Within r²SCAN, Ca2HfCrC2N2 (space group P63/mmc) is found to have a net spin moment of 0.00 Bohr magnetons per atom. Zn2FeScO5 (space group Pnnm) was studied in r2SCAN+U, where its net spin moment equals 0.00 Bohr magnetons per atom. Within r²SCAN, TaWOs4Al2 (space group P4/mmm) is found to have a net spin moment of 0.00 Bohr magnetons per atom. Y2PaC2 (space group P-3m1) was studied in r²SCAN, where its net spin moment equals 0.09 Bohr magnetons per atom. ScZn4Ge2 (space group P-3m1) was studied in r²SCAN, where its net spin moment equals 0.00 Bohr magnetons per atom. Mn3CoIr24 (space group R-3m) was studied in r²SCAN (remark: the magnetic order is undecided), where its net spin moment equals 0.00 Bohr magnetons per atom. Within r²SCAN, Co2Ru5 (space group Cmcm) (remark: the magnetic order is undecided) is found to have a net spin moment of 0.57 Bohr magnetons per atom. LaAl3Te6 (space group C2/m) was studied in r2SCAN+rVV10, where its net spin moment equals 0.00 Bohr magnetons per atom. Within r²SCAN, NaScTe2 (space group P-3m1) is found to have a net spin moment of 0.00 Bohr magnetons per atom. CoFeVO5 (space group Pnma) was studied in r²SCAN, where its net spin moment equals 0.00 Bohr magnetons per atom. Within r²SCAN, Co3Ni4 (space group Immm) is found to have a net spin moment of 1.21 Bohr magnetons per atom. Li5AsO (space group Pna21) was studied in r2SCAN+rVV10, where its net spin moment equals 0.00 Bohr magnetons per atom. Mn4Ni3CuAs4 (space group P-43m) was studied in r²SCAN, where its net spin moment equals 1.42 Bohr magnetons per atom. Within r2SCAN+U+rVV10, K4AgCuSiF12 (space group P2/m) is found to have a net spin moment of 0.00 Bohr magnetons per atom. Co3Ga (space group P4/mmm) was studied in r²SCAN, where its net spin moment equals 1.28 Bohr magnetons per atom. Within r²SCAN, Sr5O3 (space group P4/nmm) is found to have a net spin moment of 0.01 Bohr magnetons per atom. Within r2SCAN+rVV10, AgInAsO5 (space group C2/m) is found to have a net spin moment of 0.00 Bohr magnetons per atom. Ti2RuSi (space group P31m) was studied in r²SCAN, where its net spin moment equals 0.00 Bohr magnetons per atom. Within r²SCAN, Ag3PdGaO4 (space group P-1) is found to have a net spin moment of 0.00 Bohr magnetons per atom. B6P (space group Cmce) was studied in r2SCAN+rVV10, where its net spin moment equals 0.00 Bohr magnetons per atom. Within rev-vdW-DF2, ordered GeSe0.5S0.5 (space group P21/m) is found to have a net spin moment of 0.00 Bohr magnetons per atom. PdIn2Se4 (space group R-3m) was studied in r2SCAN+rVV10, where its net spin moment equals 0.00 Bohr magnetons per atom. CrBi3As (space group Cc) was studied in r2SCAN+rVV10, where its net spin moment equals 0.00 Bohr magnetons per atom. SrMnN (space group Cmcm) was studied in r²SCAN, where its net spin moment equals 0.00 Bohr magnetons per atom. Within r2SCAN+U, Cu8Cr4Ge7O24 (space group P-3m1) is found to have a net spin moment of 0.00 Bohr magnetons per atom. Within r²SCAN, LaGaO2 (space group P21) is found to have a net spin moment of 0.00 Bohr magnetons per atom. BaHfAl (space group P4/nmm) was studied in r²SCAN, where its net spin moment equals 0.00 Bohr magnetons per atom. Within r2SCAN+U, ordered In0.5Ga0.5VO3 (space group P2/c) is found to have a net spin moment of 0.00 Bohr magnetons per atom. Within r²SCAN, Ge2ReO6 (space group P-31m) is found to have a net spin moment of 0.00 Bohr magnetons per atom. Within r²SCAN, CaTiVCoCu (space group P-3m1) (remark: the magnetic order is undecided) is found to have a net spin moment of 0.00 Bohr magnetons per atom. Within r2SCAN+rVV10, BiInWSe5 (space group P-1) is found to have a net spin moment of 0.00 Bohr magnetons per atom. Within r2SCAN+rVV10, zinc-blende Ge0.5Si0.5 is found to have a net spin moment of 0.00 Bohr magnetons per atom.